Simulation summary

With HSE06 + spin-orbit coupling, we obtain for Nb1 S4 Sc1 (No. 12) a undoped carriers of each sign (300 K) of 3.6e+16 per cm³, a undoped carriers of each sign (600 K) of 2.9e+18 per cm³ and a undoped carriers of each sign (900 K) of 1.8e+19 per cm³.
Calculations on beryllium bromide (BeBr2) (No. 72) with HSE06 yield an electronic permittivity of 2.99, a refractive index of 1.73, a birefringence of 0.108, a reflectance below the gap of 0.071 and an electronic polarisability of 7.48 Å³ per formula unit.